First-principles data

Crystal  Symmetry  Functional  Volume [Å³ per atom]
trigonal TaTiW$_2$Co$_8$  P3m1, trigonal  DFT-PBEsol  11.8